{"compound": "hydroxylated α-Al₂O₃(0001) (15.3 bridging OH/nm²)", "system": "B atom (bonded to 3 O of the surface) of the adsorbed product of the step O-H* + (O)2BCl* → (O)3B* + HCl (earlier: BCl3 binds at O-H and loses Cl as HCl, then the grafted group loses Cl as HCl to another O-H), adsorbate coverage of 0.73 per nm²", "method": "r2SCAN+rVV10", "remark": "the product may have lower forms", "shortest B(adsorbate)–O(surface) bond length [Å]": 1.39, "longest B–O bond length to the surface [Å]": 1.40, "z − z(top heavy atom of the adsorbate-free surface) [Å]": -0.1}
{"compound": "(CH₃)₂NNH₂* → CH₃N(CH₂)NH₂* + H* on EtCp-precovered Ir(111) (1.9 EtCp/nm²)", "system": "slab area 1.61 × 10⁻¹⁴ cm² per cell", "method": "harmonic transition-state theory on optB88-vdW//rev-vdW-DF2", "remark": "the same calculation in rev-vdW-DF2 missed its lab check on clean surfaces' barriers; any barrier to entering the layer is left out; may be too fast, as any rise to the separated fragments isn't counted", "decadic logarithm of the reactive sticking coefficient at 300 °C in the absence of blocking by the layer": -0.3}
{"compound": "amorphous Si₄₄O₆₆ cell representing SiOₓ at x = 1.5", "system": "reaction Si-O + NH3 → Si-NH2 + H-O of one molecule with one Si-O bond, one site chosen for a low TS energy: bond length 1.64 Å, Si under attack bound to 3 O and 1 Si, departing O bound to 2 Si, ∠Si–O–Si = 141°", "method": "r2SCAN+rVV10", "remark": "barely checked against measurements; the glass is a bond-switching model; probably about 0.2 eV too low, to judge by coupled cluster on molecules", "barrier height ΔE‡ relative to the infinitely separated molecule and glass [eV]": 0.53, "ΔE‡ relative to the molecule's lowest minimum beside the bond [eV]": 1.04}
{"compound": "cubic Y2O3", "space_group": "Ia-3", "system": "N on O's site next to Si on Y's site, charge -2, C1 symmetry, local vibrational mode: the highest of 3, mainly a stretch of Si-N", "method": "RPBE at r2SCAN's lattice", "remark": "its lab check passed, but had no case like this", "harmonic wavenumber [cm-1]": 854}
{"compound": "β-Ga₂O₃", "system": "Oᵢ-S_O pair, most favourable atomic arrangement for each defect charge", "method": "HSE06", "remark": "the pair may not be bound; its two charges lie on unlike sites or axes; not checked against measurements", "defect level E(0/-2) − Ev, hydrostatic strain with ΔV/V₀ = -1.5% [eV]": 4.179, "defect level E(0/-2) − Ev, hydrostatic strain with ΔV/V₀ = +1.5% [eV]": 3.985, "defect level E(0/-2) − Ev, (001) biaxial strain of -2% [eV]": 4.316, "defect level E(0/-2) − Ev, (001) biaxial strain of +2% [eV]": 3.753, "(0/-2) charge transition level above the VBM at -1% strain under uniaxial stress along [100] [eV]": 4.111, "(0/-2) charge transition level above the VBM at +1% strain under uniaxial stress along [100] [eV]": 4.049}
{"compound": "Ge at the Σ5 symmetric tilt grain boundary on the (210) plane with [001] tilt axis in fcc Rh", "system": "one solute per 0.81 nm² of boundary area", "method": "r²SCAN", "remark": "only its sign was checked against measurements; the host has moments that may be an artifact", "Rice-Wang change in work of separation per solute atom, solute at its most stable site on either fracture surface (negative if embrittling) [eV]": -0.80, "change in ideal work of separation per area, solute in its most stable free-surface site on either side [J/m²]": -0.16}
{"compound": "Ag₃Sn", "space_group": "Pmmn, No. 59", "system": "D0a, b < c < a, (001)[010] shear, other stress components relaxed", "method": "r²SCAN", "stiffness of the softest long-wavelength acoustic mode at a shear strain of 10.5% [GPa]": 4.8}
{"compound": "HfZrO₄", "space_group": "Pc, No. 7", "system": "Ti_Hf-Sc_Hf pair, polar orthorhombic polymorph, (001) planes occupied alternately by hafnium and zirconium, defect with net charge 0, electron spin 1/2 and symmetry close to C1", "method": "DD-PBE0 on HSE06 geometries", "remark": "a lower, rearranged state exists", "total spin population on the Hf atoms [electrons]": 0.00, "total spin population on the O atoms [electrons]": 1.05, "total spin population on the Sc atoms [electrons]": -0.01, "total spin population on the Ti atoms [electrons]": -0.03, "total spin population on the Zr atoms [electrons]": -0.01}